First-principles data

CsRbReS4 [P21/m] was studied in HSE06, where its computed band gap E_g equals 0.69 eV.
Within r2SCAN+rVV10, C12H10Ho2O16 [P-1] (remark: 4f levels left out) is found to have a computed direct-gap volume deformation potential a_V of 0.08 eV and a B of 37.3 GPa.
Mg8RuAg2 [C2/m] was studied in r2SCAN, where its bare plasma frequency ω_pl equals 4.51 eV, its rms electron group velocity at E_F equals 6.16 ×10⁵ m/s, its ρ_0λ product equals 16.2 ×10⁻¹⁶ Ω m², its lowest free-carrier plasma energy equals 3.14 eV, its maximum plasma energy ħω_p equals 5.11 eV and its ρ_0λ along the best axis equals 13.2 ×10⁻¹⁶ Ω m².
MgPd2Al2 [P4/mbm] was studied in r2SCAN, where its width of the hyperbolic region equals 0.00 eV and its mean ε2 over 800–2500 nm (interband only, no Drude term) equals 24.
YPu2F8 [C2/m] was studied in r2SCAN, where its magnetisation μ_0M equals 0.69 T and its spin polarisation at the Fermi level equals 100 %.
In the lab, SiC (4H, P63mc) shows a hole mass of 0.66 m_e (in the basal plane) and a hole mass of 1.75 m_e (along c, uppermost valence band, optically detected cyclotron resonance). SiC [P63mc] was studied in r2SCAN, where its m_h (∥ ab) equals 1.2 m0 and its m_h* (∥ c) equals 1.7 m0.
Y4AsTe3 [I4/mmm] was studied in r2SCAN+rVV10, where its mean atomic volume equals 27.9 Å^3/atom.
BaPtP2O7 [Pnma] was studied in HSE06, where its computed direct gap E_g^dir equals 2.57 eV, its computed E_g (with SOC) equals 2.57 eV and its computed minimum direct band gap with spin-orbit coupling equals 2.57 eV.
Within r2SCAN+U, Li2CeMoF8 [P-1] is found to have a mean atomic volume of 12.7 Å^3/atom.
Within r2SCAN+rVV10, CaMgSe2 [Cmcm] is found to have an electron effective mass along [100] of 0.33 m0, an electron m* (∥ c) of 0.43 m0 and an electron effective mass along the b axis of 0.97 m0.
Within r2SCAN, Sc7Co2S2 [Imm2] is found to have a color coordinate L* of 74, an a* value of 0.00, a CIELAB b* (+ yellow, − blue) of 2 and a chroma C* of 2.
Within r2SCAN+U shifted to the HSE06 gap, MnAsO4 [Pnc2] is found to have a computed energy difference ΔE (absorption onset minus band gap) of 0.36 eV, a direct absorption onset at α = 10 μm⁻¹ of 3.30 eV, a direct absorption coefficient at 589 nm of 0.16 per μm and a photovoltaic efficiency limit of a 0.5 μm film from direct optical transitions of 14.6 %.